{"formula": "amorphous InGaZnO4 with 6.9 OH per nm²", "case": "O atom (bonded to 2 O) of intact adsorbed O3, coverage 0.86 per nm²", "xc": "PBEsol ΔSCF on r2SCAN+rVV10 geometries", "remark": "its lab check passed, but had no case like this; one small patch, and a learned potential made the glass; the surface is metastable, as it has a lower form; a bond of the surface opens; less sure, as electrons probably drifted into a level that the hole pulls down", "binding energy E_b of the oxygen 1s level with respect to the vacuum level of the surface without adsorbates (calibrated to one measured line) [eV]": 539.70, "ΔBE(O 1s) vs. the substrate peak [eV]": 5.06}
{"formula": "iodine transfer from adsorbed Al(CH3CH(CH2)CH3)I to the Al-terminated Al3Ti(110) surface leaving adsorbed Al(CH3CH(CH2)CH3)", "xc": "rev-vdW-DF2", "d_TS(Al-I), breaking bond [Å]": 3.21, "magnitude of the imaginary frequency at the transition state in the rigid-slab approximation [1/cm]": 21, "net charge on the adsorbate at the saddle point (Bader partitioning) [e]": -0.62, "ΔZPE‡ (forward) [eV]": 0.01}
{"formula": "initially bare Si0.5Ge0.5(100), with buckled dimers (p(2×2)), after adsorbing 4.9 F per nm²", "case": "reaction F(g) → F(surface), 1.23 nm² cell", "xc": "RPBE//r2SCAN+rVV10", "remark": "r2SCAN+rVV10 missed its lab check on metals; a rebuilt layer, which a real surface needn't reach; one random arrangement of the alloy", "average reaction energy from zero to this coverage [eV]": -5.04}
{"formula": "(10-14) facet of MgCl2", "case": "reaction Mg* + 2 Cl* + C2H6(g) → Mg vacancy + MgCl(C2H5)(g) + HCl(g) at a top Mg atom (originally bonded to 5 Cl), 1.56 nm² cell", "xc": "r2SCAN+rVV10", "remark": "this method missed its lab check on which materials etch", "ΔE_overall per atom removed [eV]": 5.81}